First-principles data

r2SCAN run on amorphous InGaZnO4 (cooled at 270 K/ps), H atom (neighbours In at 1.85 Å (which has 5 O), In at 1.93 Å (5 O); nearest O at 2.48 and 2.60 Å) at interstitial H (charge -1; as H on metal; nearest metals In at 1.8 Å, In at 1.9 Å, In at 2.6 Å, Zn at 3.2 Å and In at 3.6 Å) (remark: such values missed their lab check, which had only other elements; a learned potential made the glass; usually not the lowest form at this charge) finished: ²H C_Q = 0.055 MHz, asymmetry parameter η of the electric field gradient tensor = 0.40